Calculations on CH3C(CH)(O)O/Ir(100) with rev-vdW-DF2 (remark: this method missed its lab check) yield a formation energy referenced to gas-phase CH4, H2O and H2 of 2.82 eV.